ordered Sn0.75Si0.25O2 (R-3) ((0001) plane strained biaxially by +1%) was studied in GGA-PBEsol, where its strain along the (0001) plane normal equals -0.513 %.